Computed values

According to r2SCAN+rVV10, AgSrTe3Y (space group P21/m, No. 11) (calculated at 300 K) has a lattice thermal conductivity of 1.4 W/(m K), an isotopically pure lattice thermal conductivity of 1.4 W/(m K), a lattice thermal conductivity in 100 nm grains of 1.1 W/(m K), a lattice thermal diffusivity of 1.1 mm²/s, an isochoric heat capacity of 1.29 MJ/(m³ K) and a heat capacity weighted anharmonic linewidth percent of frequency of 3.6.
According to r²SCAN, conichalcite calcium copper arsenate hydroxide (calculated at 300 K) has a lattice thermal conductivity of 2.9 W/(m K), an isotopically pure lattice thermal conductivity of 2.9 W/(m K), a lattice thermal conductivity in 100 nm grains of 2.3 W/(m K), a lattice thermal diffusivity of 1.1 mm²/s, an isochoric heat capacity of 2.60 MJ/(m³ K) and a heat capacity weighted anharmonic linewidth percent of frequency of 2.9.
At the r2SCAN+rVV10 level, indium(II) sulfide (InS) (space group P63/mmc, No. 194) (calculated at 600 K) shows a lattice thermal conductivity (a) of 6.0 W/(m K), a lattice thermal conductivity (b) of 6.0 W/(m K) and a lattice thermal conductivity (c) of 0.96 W/(m K).
According to r²SCAN, Pd2In2O7 (space group Fd-3m) (at 600 K) has a lattice thermal conductivity of 5.6 W/(m K), an isotopically pure lattice thermal conductivity of 5.6 W/(m K), a lattice thermal conductivity in 100 nm grains of 3.5 W/(m K), a lattice thermal diffusivity of 1.6 mm²/s, an isochoric heat capacity of 3.40 MJ/(m³ K) and a heat capacity weighted anharmonic linewidth percent of frequency of 3.4.
At the r²SCAN level, RuTa2O7F (space group Cmmm) (at 600 K) shows a lattice thermal conductivity (a) of 5.7 W/(m K), a lattice thermal conductivity (b) of 6.2 W/(m K) and a lattice thermal conductivity (c) of 9.1 W/(m K).
According to r2SCAN+U, Cu2FeAsO6 (space group P1) (at 300 K) has a lattice thermal conductivity (a) of 6.6 W/(m K), a lattice thermal conductivity (b) of 6.2 W/(m K) and a lattice thermal conductivity (c) of 6.7 W/(m K).
At the r2SCAN+U level, Fe2O5Pd (space group C2/c, No. 15) (calculated at 300 K) shows a lattice thermal conductivity of 10 W/(m K), an isotopically pure lattice thermal conductivity of 10 W/(m K), a lattice thermal conductivity in 100 nm grains of 6.2 W/(m K), a lattice thermal diffusivity of 3.5 mm²/s, an isochoric heat capacity of 2.93 MJ/(m³ K) and a heat capacity weighted anharmonic linewidth percent of frequency of 1.5.
At the r2SCAN+rVV10 level, CdRbTbTe3 (space group Cmcm, No. 63) (calculated at 300 K) shows a lattice thermal conductivity (a) of 1.6 W/(m K), a lattice thermal conductivity (b) of 0.39 W/(m K) and a lattice thermal conductivity (c) of 0.99 W/(m K).
According to r2SCAN+rVV10, Ga2Se3TeZn (space group P1, No. 1) (calculated at 300 K) has a lattice thermal conductivity (a) of 7.0 W/(m K), a lattice thermal conductivity (b) of 6.9 W/(m K) and a lattice thermal conductivity (c) of 8.4 W/(m K).
According to r²SCAN, N5Ta4 (space group I4/m, No. 87) (calculated at 600 K) (remark: metallic, and in good metals electrons carry most of the heat; by r2SCAN, their part is 9.4 W/(m K) at 300 K; the lattice part leaves out scattering by electrons, so may be too high) has a lattice thermal conductivity of 7.4 W/(m K), an isotopically pure lattice thermal conductivity of 7.4 W/(m K), a lattice thermal conductivity in 100 nm grains of 5.0 W/(m K), a lattice thermal diffusivity of 2.2 mm²/s, an isochoric heat capacity of 3.41 MJ/(m³ K) and a heat capacity weighted anharmonic linewidth percent of frequency of 2.3.
According to r2SCAN+U, NiO24P6Ti3V2 (space group R3, No. 146) (calculated at 600 K) has a lattice thermal conductivity (a) of 2.4 W/(m K), a lattice thermal conductivity (b) of 2.4 W/(m K) and a lattice thermal conductivity (c) of 2.3 W/(m K).
According to r2SCAN+rVV10, Cd3STe2 (space group P3m1, No. 156) (calculated at 300 K) has a lattice thermal conductivity of 3.1 W/(m K), an isotopically pure lattice thermal conductivity of 3.1 W/(m K), a lattice thermal conductivity in 100 nm grains of 1.7 W/(m K), a lattice thermal diffusivity of 2.4 mm²/s, an isochoric heat capacity of 1.28 MJ/(m³ K) and a heat capacity weighted anharmonic linewidth percent of frequency of 3.0.